Calculated properties

formula; space group; method; magnetic moment [μB per atom]
GdTe2O5Cl; Cmcm; r²SCAN+rVV10; 0.8
ZrTa₂S₆ (zirconium tantalum sulfide); P3̄1m; DFT (PBE); 0.0